ZrSiSe(100) [P4/nmm, no. 129], 12.6 Å thick; LDA; E_vac − EF 4.82 eV
CdS, (110) slab, thickness: approx. 15 Å; PBE; ionization potential 5.98 eV
ordered CdS0.5Se0.5 [Pm, no. 6], substitutional bismuth impurity at the selenium site (site 2 of 4), site fraction 1/8; PBE+D3 (remark: doubtful: it includes the strain energy of another functional's geometry); substitutional energy 2.67 eV
galena (PbS) [Fm-3m, no. 225], (110) surface plane, 14.6 Å thick; PBEsol; E_vac − EF 4.22 eV [experimental value: PbS (Fm-3m): work function = 4.8 eV]
ordered In0.8Ga0.2P(11-20) [R3m, no. 160], 4.2 Å thick; PBE; surface formation energy 0.46 J m⁻²
CdZn2S3 [P3m1], Cu substituting for Cd, 1 in 4; HSE06 (remark: doubtful: the k-mesh, or the interpolation on it, may be too coarse); computed largest spacing between adjacent energy levels near the Fermi level 2.202 eV; total magnetic moment per cell 0.000 μB; maximum site-projected spin moment 0.000 μB
RuPd2NiGe2 [P-4m2, no. 115], substitutional gold impurity at the palladium site, site fraction 1/8; PBE (remark: doubtful); D(E) averaged from about 0.4 eV below to about 0.4 eV above EF 0.665 states/eV per atom
InAs, (110) slab, approximately 9 Å thick, with N on the outermost As sites; WC; conduction band minimum below the vacuum level 4.58 eV
Hf3SnSe2S6 [C2/m, no. 12]; r2SCAN+D3(BJ); cell parameter a 12.68 Å; b-axis lattice constant 7.393 Å; lattice constant c 6.022 Å; density ρ 5.908 g cm⁻³; average nearest-neighbor distance ⟨dNN⟩ 2.565 Å; conventional unit-cell parameter β 90.62 deg
InBi(100) [P4/nmm, no. 129], 7.3 Å thick; RPBE; surface formation energy 0.31 J m⁻²
Ga6PN5 [Cm, no. 8]; SevenNet-l3i5 (machine-learned potential); Debye temperature from elastic constants 490.9 K
CrSiTe3, neutral antisite silicon on the chromium sublattice in a sheet, 30 atoms/cell; PBE (remark: doubtful: the moment doesn't fit the electron count, so bands are partly filled on this k-mesh); total magnetic moment per cell 14.45 μB; maximum site-projected spin moment 3.063 μB
TiTaC2 [R-3m, no. 166], neutral titanium-site vacancy, 28 atoms/cell; PBE; D(E) averaged from about 0.4 eV below to about 0.4 eV above EF 0.241 states/eV per atom
PtCu4 [R-3m, no. 166], neutral platinum-site vacancy, 35-atom host supercell, Cu-rich regime; MACE-MPA-0 (machine-learned potential); energy of formation 1.16 eV
YSc2AlN4 [R3m, no. 160]; PBE; bulk elastic modulus 193 GPa
rutile WO2 [P42/mnm]; r²SCAN; D(E) averaged from about 0.2 eV below to about 0.2 eV above EF 0.242 states/eV per atom